First-principles data

Q: What does PW91 give for monoclinic HfO2 (space group P21/c) (remark: doubtful: it includes the strain energy of another functional's geometry)?
A: The energy difference ΔE with respect to the fluorite structure is -79.77 meV atom⁻¹.

Task: estimate the GGA-PBEsol result for the zirconium oxide ZrO₂ (space group #137).
Answer: energy difference ΔE with respect to the fluorite structure -19.17 meV atom⁻¹